{"formula": "CH₃CH(CH₃)NCHCHNC(CH₂)CH₃/NiAl(110) with mixed Al/Ni termination", "xc": "optB88-vdW//rev-vdW-DF2", "remark": "the same calculation in rev-vdW-DF2 missed its lab check", "surface binding energy of the adsorbate, Eb (negative if bound) [eV]": -2.44, "E_form (ref. CH₄(g), NH₃(g), H₂(g)) [eV]": 7.04}
{"formula": "borazine adsorbed on hydroxylated α-Al2O3(0001), with 15.3 bridging OH per nm²", "case": "adsorbed as the whole molecule, 0.73 per square nanometre", "xc": "RPBE-D3//r2SCAN+rVV10", "remark": "not checked against measurements", "adsorption energy, negative when adsorption is favourable [eV]": -0.58}
{"formula": "adsorbed WF₆ on 4H-SiC(0001):H with every surface Si site bearing one H", "case": "adsorbed as the whole molecule, 1.02 per square nanometre", "xc": "RPBE-D3//r2SCAN+rVV10", "remark": "not checked against measurements", "adsorption energy, negative when adsorption is favourable [eV]": -0.25}
{"formula": "atomic H adsorbed on diamond(100)-(2×1), with one H on each dimer atom", "case": "coverage of 0.99 nm⁻²", "xc": "RPBE-D3//r2SCAN+rVV10", "remark": "not checked against measurements", "adsorption energy, negative when adsorption is favourable [eV]": -0.05, "adsorption energy using one-half the total energy of free H₂ as the zero [eV]": 2.24}
{"formula": "benzene adsorbed on Ir(111), with a quarter layer of O in fcc hollows (2×2)", "case": "adsorbed as the whole molecule, 0.98 per square nanometre", "xc": "r2SCAN+rVV10", "remark": "not checked against measurements; a bond of the surface opens", "adsorption energy, negative when adsorption is favourable [eV]": -1.77}
{"formula": "EtOH adsorbed on bare anatase TiO2(101)", "case": "coverage 0.86 per nm², intact", "xc": "RPA+rSE@PBEsol//r2SCAN+rVV10", "remark": "this method missed its lab check", "adsorption energy, negative when adsorption is favourable [eV]": -1.40}
{"formula": "CF₃COOH on the bare cobalt (0001) surface", "case": "adsorbed as the whole molecule, 1.19 per square nanometre", "xc": "vdW-DF2", "remark": "the same calculation in r2SCAN+rVV10 missed its lab check", "adsorption energy, negative when adsorption is favourable [eV]": -0.18}
{"formula": "N₂H₄ adsorbed on the clean β-Ga₂O₃(010) surface", "case": "adsorbed as the whole molecule, 0.73 per square nanometre", "xc": "r2SCAN+rVV10", "remark": "the surface is metastable, as it has a lower form", "adsorption energy, negative when adsorption is favourable [eV]": -3.26}
{"formula": "atomic O adsorbed on a free monolayer of h-BN", "case": "coverage 0.74 per nm²", "xc": "RPBE-D3//r2SCAN+rVV10", "remark": "not checked against measurements", "adsorption energy, negative when adsorption is favourable [eV]": -1.62, "adsorption energy using one-half the total energy of free O₂ as the zero [eV]": 1.28}
{"formula": "Sn(NMe2)4 adsorbed on Mo(110), with half a layer of O in threefold hollows (2×1)", "case": "adsorbed as the whole molecule, 0.89 per square nanometre", "xc": "rev-vdW-DF2", "remark": "not checked against measurements", "adsorption energy, negative when adsorption is favourable [eV]": -2.40}
{"formula": "GaMe3 adsorbed on TiN(111), with a full layer of NH in the places of the next N", "case": "coverage 1.08 per nm², intact", "xc": "r2SCAN+rVV10", "remark": "not checked against measurements; an idealized termination", "adsorption energy, negative when adsorption is favourable [eV]": -0.61}
{"formula": "C₂H₄ adsorbed on the Si-terminated Mo₃Si(110) surface", "xc": "optB88-vdW//rev-vdW-DF2", "remark": "the same calculation in rev-vdW-DF2 missed its lab check", "surface binding energy of the adsorbate, Eb (negative if bound) [eV]": -0.76, "formation energy with CH₄(g) and H₂(g) as reference states [eV]": 1.55}